We ran DFT-r2SCAN on orthorhombic Y2CoCuAl4 (Amm2, No. 38) and found that its average interband dielectric loss factor ε″ over the 800–2500 nm band is 28.